Relaxed structures from a DFT study of a Ge vacancy near the interface of SiO2 on Si0.5Ge0.5(001) strained to Si

They can include metastable forms and reference structures, such as a clean host or a free molecule. Learned potentials proposed many of the starting structures, and made any amorphous part.

A periodic cell (Ge87H12O138Si178), relaxed in HSE06:
415
Lattice="10.8886 10.8886 0 -10.8886 10.8886 0 0.5626 0.159 30.5215" pbc="T T T"
O 2.856 8.165 0.139
O -8.022 8.149 0.177
O -2.531 2.681 0.277
O -2.505 13.544 0.268
Si 1.694 7.079 0.58
Si 3.936 9.318 0.62
Si -6.489 15.036 0.618
Si 1.7 17.956 0.625
Si -1.756 9.099 0.749
Si -6.95 9.309 0.662
Si -9.56 12.098 0.716
Si 1.32 12.121 0.694
Si 4.407 15.033 0.65
Si -3.388 7.333 0.805
Si -3.597 12.41 0.761
Si 7.282 12.425 0.779
Si -1.425 14.654 0.838
Si -3.371 18.229 0.759
Si -1.736 19.991 0.751
Si -1.454 3.785 0.862
Si 2.814 5.401 1.856
Ge 5.625 8.216 1.92
Si 2.817 16.279 1.907
Ge -5.264 8.22 1.983
Ge 0.124 8.22 1.95
Si -8.081 10.862 2.041
Si 2.814 10.882 1.991
Ge -5.179 13.654 2.021
Si -2.553 16.375 1.983
Ge 0.132 19.11 1.991
Si -2.572 5.488 2.051
Si -2.6 10.812 2.132
Si 8.296 10.818 2.121
Ge 5.713 13.662 2.076
Ge 0.112 2.619 2.166
Ge 0.12 13.507 2.182
Ge -6.679 6.762 3.345
Ge 4.212 6.766 3.288
Si 1.545 4.075 3.367
Si 1.471 9.563 3.382
Ge -6.667 12.277 3.377
Ge 4.207 12.254 3.389
Si -3.848 15.011 3.414
Si 1.538 14.951 3.416
Ge -1.187 17.665 3.449
Si -3.872 4.138 3.501
Ge -1.158 6.799 3.458
Si -9.405 9.541 3.46
Si 6.882 9.542 3.459
Si -3.994 9.553 3.51
Ge -1.258 12.149 3.571
Ge 9.63 12.154 3.568
Si 2.847 8.194 4.678
Ge 0.205 5.377 4.848
Si -8.018 8.17 4.776
Si -2.566 8.194 4.83
Si 2.881 13.63 4.827
Si -8.006 13.67 4.791
Ge -5.293 16.292 4.752
Si -2.61 19.078 4.797
Si -2.562 2.744 4.884
Ge 0.157 10.796 4.926
Ge -5.346 10.908 4.891
Ge 5.542 10.853 4.877
Si -2.573 13.65 4.853
Ge 0.167 16.27 4.868
Ge 5.563 16.314 4.857
Ge 0.138 21.701 4.954
Ge -3.903 6.814 6.244
Ge 1.616 6.819 6.186
Si 4.132 9.449 6.191
Si -6.73 9.519 6.229
Ge -9.329 12.28 6.234
Si -6.672 15.019 6.191
Ge -3.963 17.692 6.202
Ge 1.564 17.687 6.235
Si -1.201 4.069 6.261
Si -1.246 9.489 6.299
Ge 1.548 12.229 6.26
Ge 6.957 12.243 6.26
Ge -3.919 12.3 6.276
Si -1.251 14.953 6.271
Si 4.194 14.964 6.252
Si -1.302 20.362 6.276
Si -2.562 5.402 7.632
Si 3.196 5.716 7.596
Ge 5.221 7.839 7.622
Ge 0.201 8.149 7.644
Ge -5.31 8.214 7.639
Si 2.868 10.794 7.639
Si -8.04 10.861 7.641
Ge -5.323 13.712 7.65
Si -2.632 16.307 7.625
Ge 0.13 19.049 7.643
Ge 0.238 2.815 7.68
Si 8.205 10.768 7.666
Si -2.582 10.872 7.661
Ge 0.145 13.621 7.667
Ge 5.584 13.641 7.66
Si 2.874 16.301 7.663
Si 1.737 4.257 9.01
Ge -1.209 6.767 9.036
Si 6.759 9.341 9.016
Ge 4.187 12.219 9.019
Ge 9.629 12.231 9.046
Ge -6.704 12.277 9.014
Si 6.997 14.968 9.047
Ge -1.267 17.654 9.033
Si 1.504 20.413 9.033
Si 1.687 9.352 9.075
Si -3.93 9.548 9.052
Ge -1.258 12.251 9.093
Si 1.542 14.954 9.054
Si -4.083 15.161 9.081
Ge 4.206 17.702 9.067
Si 2.905 2.799 10.44
Ge 0.211 5.395 10.441
Si 8.241 8.143 10.395
Si -2.576 8.167 10.391
Ge 5.545 10.835 10.442
Ge -5.328 10.909 10.436
Si 2.888 13.616 10.441
Ge 0.139 16.274 10.443
Si 2.843 19.102 10.449
Ge 5.276 5.758 10.468
Si 3.129 7.952 10.515
Ge 0.221 10.77 10.454
Si 8.309 13.633 10.468
Si -2.674 13.731 10.466
Ge 5.62 16.302 10.457
Ge 0.132 21.734 10.461
Si -1.198 4.069 11.847
Si -1.266 9.48 11.8
Si 9.566 9.485 11.783
Si -6.725 9.589 11.831
Ge 1.575 12.219 11.848
Ge -9.328 12.27 11.82
Si 4.227 14.956 11.841
Ge 1.534 17.666 11.843
Si 4.208 4.13 11.875
Ge -3.872 6.81 11.858
Ge 1.583 6.756 11.891
Ge 6.958 6.812 11.892
Si 4.182 9.543 11.887
Ge -3.98 12.311 11.877
Ge 6.918 12.26 11.857
Si -1.253 14.973 11.867
Ge 0.088 8.128 13.215
Ge -5.312 8.249 13.168
Si -2.647 10.814 13.151
Si 8.225 10.796 13.179
Ge 0.163 13.605 13.223
Si 2.919 16.293 13.237
Ge 0.05 19.017 13.185
Ge 0.179 2.728 13.251
Si -2.523 5.412 13.262
Si 2.898 5.38 13.33
Ge 5.605 8.268 13.26
Si -8.025 10.909 13.296
Si 2.866 10.874 13.336
Si -2.568 16.3 13.29
Ge -5.331 13.715 13.367
Ge 5.558 13.67 13.351
Ge -1.275 12.139 14.497
Ge 9.611 12.139 14.492
Si 1.453 20.351 14.522
Si 1.467 9.447 14.575
Si -3.972 9.544 14.629
Si 1.586 14.947 14.61
Ge 4.264 17.745 14.601
Si 1.568 4.045 14.689
Ge 4.265 6.855 14.65
Si 6.929 9.559 14.706
Si 7.031 15.029 14.706
Ge -1.262 17.682 14.744
Ge -1.242 6.777 14.752
Ge -6.731 12.303 14.81
Ge 4.174 12.283 14.822
Si -3.873 15.037 14.751
Si 0.049 10.729 15.867
Si 8.376 13.546 15.948
Si 2.796 19.069 15.938
Si 0.052 21.616 15.853
Si 2.805 8.173 15.996
Si -2.51 13.545 15.953
Ge 0.246 16.269 16.04
Ge 0.232 5.383 16.1
Ge -5.061 5.717 16.086
Ge 5.818 5.715 16.139
Si -2.638 8.242 16.056
Si 8.263 8.237 16.098
Ge -5.264 10.889 16.14
Si 3.006 2.984 16.244
Ge 5.617 10.897 16.196
Si 3.003 13.886 16.198
O 1.078 0.89 16.574
O 1.076 11.775 16.591
Si -0.818 3.605 17.244
Si -0.806 14.51 17.216
Si -6.904 9.608 17.329
Si -1.462 9.753 17.349
Si 4.232 15.497 17.319
Si 4.227 4.599 17.37
Si 1.827 6.575 17.399
Si 3.986 9.609 17.384
Si 9.443 9.758 17.363
Si -3.574 12.056 17.399
Si 7.322 12.064 17.416
Si 1.828 17.47 17.352
Si 0.798 2 17.721
O 2.295 2.638 17.735
Si 0.801 12.908 17.717
O 2.292 13.56 17.693
Ge -3.949 7.187 17.762
Ge 6.949 7.179 17.793
O 3.063 5.631 17.914
O -2.481 10.931 17.893
O 8.425 10.943 17.897
O 3.075 16.537 17.864
H -7.814 10.571 18.006
H 3.074 10.563 18.072
H -1.268 3.983 18.595
O -5.872 14.863 18.649
H -1.24 14.93 18.559
O 5.019 14.858 18.593
O 1.107 7.207 18.713
O -0.898 8.95 18.663
O -4.08 12.909 18.694
O 6.827 12.917 18.715
O 1.1 18.086 18.67
O -0.882 19.852 18.682
Si -5.56 8.56 18.879
Si 5.351 8.558 18.91
O 0.314 1.21 19.044
O 0.328 12.138 19.056
O -3.354 4.494 19.413
Si -0.254 7.673 19.432
Si -4.557 14.292 19.382
Si 6.318 14.305 19.366
O -3.333 15.364 19.423
Si -0.239 18.56 19.427
O -1.291 6.418 19.461
O -1.285 17.312 19.48
Si -2.872 6.037 19.648
O 5.959 9.848 19.745
O -4.97 9.855 19.718
Si -2.861 16.912 19.666
O -6.134 7.537 20.034
O 4.777 7.536 20.064
Si 0.054 1.249 20.633
Si 0.038 12.146 20.64
O 0.154 8.159 20.917
O -5.015 13.979 20.882
O 5.83 14.016 20.861
O 0.199 19.04 20.907
O -1.55 12.084 21.004
O 9.36 12.085 21.019
O 0.702 2.619 21.154
O -3.126 6.332 21.237
Si -5.248 10.411 21.218
Si 5.666 10.415 21.237
O -10.161 10.791 21.244
O 0.704 10.792 21.244
O 0.668 13.509 21.197
O -6.239 11.679 21.29
O 4.674 11.683 21.285
O -3.126 17.2 21.254
O 3.257 13.846 21.526
O -7.606 13.876 21.516
Si -6.31 7.675 21.642
Si 4.592 7.683 21.669
Si -6.157 13.232 21.738
Si 4.723 13.237 21.731
O -3.843 10.893 21.822
O 1.612 4.981 21.905
Si 0.046 9.452 21.878
O 7.066 10.901 21.85
O 1.61 15.858 21.928
Si 0.073 20.334 21.866
O 3.069 7.28 22.019
O -5.946 9.204 22.049
O 3.06 18.155 22.005
Si 1.805 3.362 22.059
O 4.957 9.213 22.07
O -1.531 9.725 22.13
O 9.379 9.71 22.106
Si -2.294 11.149 22.111
Si 8.623 11.138 22.119
Si 1.79 14.239 22.086
O -5.34 6.689 22.465
O 5.557 6.699 22.499
Si -3.849 6.118 22.676
Si -3.843 17.001 22.697
Si 2.346 6.085 22.83
Si 2.35 16.969 22.84
O -3.887 4.56 23.134
O -3.895 15.446 23.16
O 0.782 9.168 23.276
O -5.66 13.411 23.268
O 5.232 13.421 23.257
O 0.802 20.055 23.269
O 1.534 2.83 23.556
O 3.48 5.253 23.626
O -2.165 11.847 23.553
O 8.774 11.816 23.568
O 1.534 13.716 23.587
O 3.494 16.15 23.635
O 1.349 6.705 23.93
O -3.15 6.959 23.87
O 1.357 17.595 23.94
O -3.127 17.844 23.879
Si -4.678 14.385 24.111
Si 6.227 14.388 24.092
H 1.965 3.247 24.306
H 1.984 14.125 24.33
Si 0.675 8.073 24.453
Si 0.692 18.971 24.454
O -0.851 7.75 24.779
O -0.837 18.668 24.788
O 7.236 13.446 24.923
Si -2.789 12.099 25.01
Si 8.112 12.09 25.004
O -3.677 13.449 24.96
Si 3.924 5.119 25.16
Si -2.289 7.219 25.213
O -5.558 15.231 25.173
O 5.36 15.234 25.165
Si 3.944 15.996 25.166
Si -2.269 18.119 25.221
O 7.199 10.809 25.435
O -3.685 10.809 25.452
O 2.739 4.227 25.824
O 4.068 6.573 25.829
O 1.383 8.638 25.771
O 2.771 15.079 25.816
O 1.41 19.54 25.764
O 4.072 17.44 25.859
O -2.15 5.818 26.03
O -1.547 12.343 26.014
O 9.332 12.328 26.035
O -2.11 16.722 26.038
O -2.924 8.367 26.171
O 7.968 8.373 26.175
O -5.438 8.818 26.215
O 5.453 8.831 26.226
Si -4 9.55 26.431
Si 6.895 9.56 26.43
H -8.021 10.618 26.396
H 2.838 10.612 26.388
O 0.783 2.669 26.668
O 0.791 13.565 26.679
Si -6.324 7.655 26.934
Si 4.56 7.661 26.921
Si -8.714 9.446 26.941
Si 2.155 9.438 26.941
Si 2.054 3.554 27.121
Si -0.707 13.122 27.144
Si 2.064 14.45 27.124
Si -0.711 2.23 27.151
O -1.5 3.612 27.492
Si -1.891 5.19 27.499
O 3.261 8.396 27.549
O -1.492 14.505 27.49
Si -1.877 16.084 27.506
O -7.62 8.398 27.561
O -7.724 13.505 27.818
O -3.982 10.155 27.939
O 6.929 10.186 27.93
O 3.157 13.519 27.857
O -5.547 15.036 27.921
O 5.326 15.056 27.942
O -5.455 6.844 28.045
O 5.425 6.83 28.02
O 1.637 4.735 28.125
O 1.095 9.935 28.061
O 1.655 15.671 28.086
O 1.106 20.836 28.05
O -0.668 6.03 28.182
O -0.668 16.918 28.222
O -3.253 5.366 28.346
O -5.483 12.34 28.288
O 5.414 12.363 28.277
O -3.252 16.256 28.328
O -0.526 12.059 28.36
O 10.373 12.068 28.377
Si -6.287 13.718 28.52
Si 4.602 13.731 28.542
Si -4.835 16.339 28.593
Si 6.053 16.348 28.619
Si -4.713 11.11 29.02
Si 6.178 11.13 29.007
Si 0.598 5.529 29.066
Si 0.137 10.754 29.073
Si 11.04 10.756 29.074
Si 0.618 16.408 29.073
O -0.974 9.744 29.696
O 9.936 9.739 29.695
O 1.433 6.717 29.773
O 5.108 10.222 29.816
O 1.438 17.582 29.821
H -3.092 18.149 29.85
H -3.128 7.232 29.904
O -5.771 10.218 29.863
O -3.604 11.781 29.974
O 7.259 11.8 29.995
O 0.004 4.506 30.15
O 4.434 14.04 30.124
O -6.475 14.051 30.093
O 0.055 15.325 30.117
H 2.499 2.251 30.247
H 2.45 13.179 30.214
O -5.102 16.27 30.196
O 5.784 16.27 30.222
O -9.912 11.204 30.383
O 0.958 11.218 30.381

A periodic cell (Ge87H12O138Si178, charge -1, net moment 1 μB), relaxed in HSE06:
415
Lattice="10.8886 10.8886 0 -10.8886 10.8886 0 0.5626 0.159 30.5215" pbc="T T T"
O 2.859 8.164 0.143
O -8.021 8.142 0.171
O -2.527 2.68 0.274
O -2.509 13.545 0.275
Si 1.698 7.079 0.594
Si 3.938 9.315 0.634
Si -6.488 15.038 0.631
Si 4.409 15.041 0.65
Si 1.698 17.956 0.627
Si -6.949 9.302 0.659
Si -9.559 12.095 0.717
Si 1.326 12.112 0.713
Si -3.377 7.334 0.811
Si -1.745 9.102 0.765
Si -3.601 12.415 0.778
Si 7.285 12.426 0.781
Si -3.377 18.227 0.774
Si -1.739 19.989 0.756
Si -1.449 3.781 0.865
Si -1.435 14.656 0.854
Si 2.818 5.403 1.872
Ge 5.623 8.215 1.94
Si 2.816 16.279 1.909
Ge -5.26 8.218 1.982
Ge 0.135 8.221 1.97
Si -8.079 10.853 2.034
Si 2.814 10.87 2.014
Ge -5.18 13.663 2.042
Si -2.565 16.373 2.006
Ge 0.129 19.106 1.993
Si -2.561 5.488 2.054
Si -2.599 10.815 2.142
Si 8.295 10.818 2.124
Ge 5.715 13.672 2.068
Ge 0.117 2.618 2.167
Ge 0.118 13.507 2.187
Ge -6.678 6.762 3.346
Ge 4.212 6.765 3.315
Si 1.547 4.071 3.377
Si 1.489 9.544 3.421
Ge -6.67 12.265 3.374
Ge 4.21 12.269 3.383
Si 1.534 14.956 3.42
Si -3.869 4.141 3.497
Ge -1.146 6.789 3.47
Si -9.404 9.537 3.456
Si -3.991 9.548 3.515
Si 6.883 9.55 3.47
Si -3.868 15.028 3.452
Ge -1.197 17.675 3.462
Ge -1.259 12.153 3.582
Ge 9.632 12.154 3.569
Si 2.871 8.183 4.735
Si -8.019 8.168 4.776
Si -2.558 8.19 4.833
Si -8.005 13.65 4.79
Si 2.879 13.637 4.826
Ge -5.311 16.307 4.811
Si -2.627 19.074 4.818
Si -2.559 2.753 4.88
Ge 0.228 5.384 4.87
Ge 0.16 10.798 4.935
Ge -5.345 10.902 4.892
Ge 5.541 10.878 4.871
Si -2.577 13.652 4.864
Ge 0.159 16.273 4.871
Ge 5.567 16.315 4.857
Ge 0.139 21.692 4.95
Si 4.183 4.105 6.209
Ge -3.897 6.812 6.246
Ge 1.665 6.774 6.243
Si -6.731 9.514 6.23
Si 4.181 9.472 6.208
Ge -9.336 12.269 6.234
Ge 1.559 17.689 6.236
Si -1.195 4.066 6.258
Ge 6.882 6.859 6.259
Si -1.234 9.478 6.306
Ge 1.548 12.241 6.264
Ge -3.917 12.288 6.281
Ge 6.966 12.255 6.257
Si -1.264 14.966 6.28
Si 4.195 14.968 6.252
Si -1.304 20.368 6.276
Si -2.553 5.401 7.632
Ge 0.222 8.137 7.644
Ge -5.308 8.211 7.638
Si 2.877 10.806 7.63
Si -8.043 10.855 7.642
Ge -5.326 13.697 7.647
Si -2.655 16.321 7.625
Ge 0.122 19.049 7.643
Ge 0.21 2.781 7.684
Si 3.173 5.602 7.703
Ge 5.222 7.933 7.741
Si 8.23 10.801 7.67
Si -2.575 10.862 7.662
Ge 0.138 13.63 7.667
Ge 5.588 13.647 7.66
Si 2.872 16.303 7.662
Si 1.687 4.182 8.999
Ge -1.197 6.764 9.037
Si 6.806 9.409 8.995
Ge 4.19 12.227 9.021
Ge 9.626 12.231 9.047
Ge -6.706 12.267 9.017
Si 7.002 14.971 9.047
Ge -1.28 17.658 9.035
Si 1.499 20.409 9.034
Si 1.702 9.358 9.067
Si -3.926 9.541 9.053
Ge -1.257 12.25 9.092
Si 1.538 14.959 9.054
Si -4.094 15.154 9.076
Ge 4.206 17.702 9.068
Si 2.885 2.77 10.446
Ge 0.218 5.382 10.438
Ge 5.211 5.742 10.406
Si -2.568 8.162 10.389
Si 8.23 8.159 10.387
Ge 0.229 10.769 10.439
Ge -5.328 10.9 10.436
Ge 5.566 10.857 10.441
Si 2.888 13.623 10.439
Ge 0.131 16.278 10.439
Si 3.188 7.956 10.452
Si 8.315 13.639 10.472
Si -2.679 13.728 10.453
Ge 5.623 16.303 10.457
Si 2.84 19.1 10.45
Ge 0.122 21.725 10.463
Ge 1.622 6.764 11.843
Ge 6.917 6.8 11.84
Si -1.256 9.478 11.792
Si 9.561 9.476 11.786
Si -6.726 9.584 11.834
Ge -9.333 12.246 11.828
Ge 1.572 12.222 11.841
Si 4.227 14.96 11.842
Ge 1.529 17.665 11.842
Si -1.195 4.075 11.851
Si 4.203 4.113 11.859
Ge -3.867 6.808 11.857
Si 4.187 9.552 11.865
Ge -3.977 12.305 11.872
Ge 6.92 12.277 11.864
Si -1.262 14.972 11.858
Si -2.641 10.809 13.144
Ge 0.18 2.723 13.249
Ge 0.112 8.117 13.185
Ge -5.311 8.245 13.168
Ge 5.603 8.267 13.236
Si 8.225 10.799 13.177
Ge 0.159 13.608 13.213
Si 2.917 16.295 13.235
Ge 0.047 19.016 13.188
Si -2.522 5.411 13.266
Si 2.9 5.377 13.309
Si -8.028 10.896 13.304
Si 2.872 10.876 13.32
Si -2.591 16.309 13.259
Ge -5.339 13.705 13.355
Ge 5.559 13.679 13.356
Ge -1.273 12.138 14.49
Ge 9.611 12.139 14.494
Si 1.451 20.343 14.53
Ge 4.264 6.855 14.631
Si 1.472 9.447 14.558
Si -3.969 9.542 14.624
Si 1.582 14.947 14.605
Ge 4.262 17.744 14.602
Si 1.572 4.047 14.677
Ge -1.229 6.782 14.736
Si 6.924 9.552 14.692
Si -3.878 15.036 14.732
Si 7.03 15.033 14.712
Ge -1.276 17.675 14.729
Ge -6.731 12.298 14.809
Ge 4.171 12.283 14.816
Si 0.052 10.724 15.855
Si -2.515 13.546 15.939
Si 8.374 13.545 15.949
Si 2.796 19.064 15.944
Si 0.05 21.614 15.855
Si -2.632 8.239 16.047
Si 2.806 8.171 15.984
Ge 0.238 16.27 16.031
Ge 0.234 5.382 16.09
Ge -5.065 5.716 16.09
Ge 5.815 5.713 16.123
Si 8.259 8.234 16.089
Ge -5.263 10.885 16.138
Si 3.005 2.984 16.236
Ge 5.617 10.894 16.186
Si 3 13.884 16.191
O 1.078 0.882 16.584
O 1.077 11.765 16.594
Si -0.818 3.607 17.238
Si -0.811 14.506 17.204
Si -6.901 9.605 17.331
Si -1.461 9.751 17.338
Si 4.227 15.493 17.317
Si 1.822 17.464 17.35
Si 4.227 4.6 17.359
Si 1.828 6.575 17.388
Si 3.985 9.605 17.375
Si 9.437 9.754 17.357
Si -3.573 12.056 17.39
Si 7.319 12.06 17.411
Si 0.797 2.004 17.718
O 2.294 2.641 17.73
Si 0.797 12.906 17.708
O 2.287 13.559 17.688
Ge -3.946 7.187 17.756
Ge 6.944 7.175 17.783
O 3.064 5.632 17.909
O -2.476 10.933 17.886
O 8.42 10.938 17.897
O 3.066 16.528 17.868
H -7.807 10.568 18.014
H 3.075 10.557 18.069
H -1.244 14.923 18.549
H -1.262 3.985 18.592
O -5.872 14.865 18.641
O 5.013 14.853 18.592
O 1.106 7.204 18.705
O -0.9 8.949 18.657
O -4.079 12.908 18.688
O 6.824 12.912 18.715
O 1.096 18.081 18.67
O -0.887 19.849 18.68
Si -5.554 8.558 18.877
Si 5.349 8.554 18.901
O 0.313 1.223 19.049
O 0.327 12.146 19.056
O -3.357 4.491 19.412
Si -0.254 7.672 19.423
Si -4.559 14.29 19.373
Si 6.315 14.302 19.361
O -3.335 15.362 19.425
Si -0.244 18.557 19.422
O -1.292 6.417 19.463
O -1.288 17.308 19.479
Si -2.874 6.035 19.643
O 5.956 9.843 19.742
O -4.963 9.852 19.722
Si -2.867 16.912 19.659
O -6.127 7.536 20.035
O 4.774 7.535 20.062
Si 0.049 1.251 20.634
Si 0.034 12.147 20.636
O 0.154 8.158 20.91
O -5.02 13.977 20.874
O 5.828 14.015 20.859
O 0.193 19.038 20.904
O -1.554 12.082 21.002
O 9.355 12.087 21.021
O 0.696 2.616 21.17
O -3.127 6.328 21.236
Si -5.248 10.409 21.218
Si 5.662 10.413 21.231
O -10.168 10.79 21.242
O 0.701 10.793 21.24
O 0.662 13.507 21.206
O -6.24 11.677 21.29
O 4.67 11.682 21.281
O -3.13 17.201 21.25
O 3.253 13.844 21.525
O -7.608 13.873 21.52
Si -6.308 7.673 21.642
Si 4.59 7.683 21.665
Si -6.157 13.231 21.734
Si 4.721 13.236 21.727
O -3.845 10.893 21.829
O 7.061 10.9 21.848
O 1.611 4.979 21.911
Si 0.045 9.451 21.87
O 1.608 15.857 21.928
Si 0.066 20.331 21.861
O 3.067 7.278 22.018
O 3.062 18.152 22.004
Si 1.804 3.36 22.067
O -5.948 9.203 22.05
O 4.953 9.214 22.068
O -1.533 9.722 22.125
O 9.372 9.707 22.101
Si -2.294 11.147 22.11
Si 8.617 11.136 22.117
Si 1.788 14.238 22.088
O -5.339 6.691 22.47
O 5.555 6.701 22.498
Si -3.848 6.117 22.675
Si -3.845 17.003 22.693
Si 2.346 6.085 22.833
Si 2.348 16.969 22.838
O -3.89 4.559 23.136
O -3.897 15.448 23.157
O 0.78 9.167 23.269
O -5.657 13.411 23.264
O 5.229 13.42 23.253
O 0.794 20.055 23.265
O 1.539 2.834 23.567
O 3.481 5.255 23.63
O -2.159 11.844 23.552
O 8.769 11.809 23.569
O 1.537 13.718 23.591
O 3.49 16.148 23.636
O 1.348 6.707 23.931
O -3.145 6.957 23.869
O 1.354 17.596 23.936
O -3.128 17.844 23.878
Si -4.677 14.385 24.107
Si 6.222 14.386 24.091
H 1.969 3.255 24.315
H 1.985 14.132 24.333
Si 0.676 8.078 24.451
Si 0.688 18.972 24.452
O -0.85 7.756 24.78
O -0.84 18.666 24.789
O 7.232 13.443 24.921
Si -2.785 12.1 25.008
Si 8.11 12.089 25.006
O -3.673 13.45 24.954
Si 3.926 5.117 25.164
Si -2.287 7.221 25.214
O -5.558 15.227 25.172
O 5.353 15.23 25.164
Si 3.942 15.999 25.167
Si -2.272 18.118 25.222
O 7.198 10.809 25.443
O -3.683 10.811 25.45
O 2.74 4.226 25.826
O 4.071 6.57 25.833
O 1.388 8.646 25.764
O 2.764 15.092 25.823
O 1.409 19.542 25.758
O 4.078 17.446 25.851
O -2.144 5.822 26.031
O -1.543 12.345 26.01
O 9.334 12.335 26.031
O -2.114 16.72 26.037
O -2.926 8.369 26.169
O 7.964 8.372 26.175
O -5.438 8.827 26.219
O 5.451 8.83 26.229
Si -3.997 9.556 26.434
Si 6.893 9.559 26.436
H -8.026 10.618 26.398
H 2.842 10.614 26.395
O 0.785 2.672 26.674
O 0.793 13.563 26.682
Si -6.323 7.659 26.931
Si 4.559 7.659 26.926
Si -8.718 9.446 26.941
Si 2.155 9.439 26.943
Si 2.056 3.556 27.128
Si -0.707 13.121 27.147
Si 2.064 14.451 27.13
Si -0.711 2.231 27.154
O -1.499 3.614 27.491
Si -1.886 5.194 27.502
O 3.258 8.393 27.549
O -1.493 14.504 27.488
Si -1.877 16.084 27.506
O -7.623 8.396 27.555
O -7.72 13.508 27.822
O -3.974 10.166 27.939
O 6.924 10.182 27.936
O 3.164 13.52 27.851
O -5.546 15.037 27.925
O 5.334 15.056 27.936
O -5.451 6.845 28.036
O 5.424 6.83 28.025
O 1.098 20.832 28.047
O 1.643 4.741 28.128
O 1.09 9.935 28.057
O 1.65 15.661 28.099
O -0.661 6.032 28.181
O -0.666 16.919 28.215
O -3.25 5.371 28.344
O -5.482 12.342 28.293
O 5.414 12.361 28.28
O -3.252 16.258 28.328
O -0.53 12.055 28.36
O 10.369 12.063 28.373
Si -6.285 13.721 28.529
Si 4.607 13.733 28.541
Si -4.834 16.339 28.602
Si 6.056 16.351 28.616
Si -4.712 11.112 29.026
Si 6.177 11.129 29.017
Si 0.603 5.531 29.073
Si 0.139 10.755 29.078
Si 11.036 10.752 29.076
Si 0.612 16.409 29.081
O -0.967 9.745 29.707
O 9.932 9.736 29.695
O 1.434 6.717 29.784
O 5.108 10.224 29.828
O 1.436 17.585 29.819
H -3.111 7.237 29.907
O -5.77 10.208 29.855
H -3.097 18.145 29.864
O -3.612 11.786 29.988
O 7.263 11.803 29.993
O 0.003 4.501 30.144
O -6.472 14.055 30.1
O 4.436 14.05 30.118
O 0.037 15.337 30.128
H 2.501 2.243 30.245
H 2.478 13.169 30.245
O -5.1 16.269 30.202
O 5.781 16.279 30.216
O -9.912 11.204 30.378
O 0.969 11.225 30.373
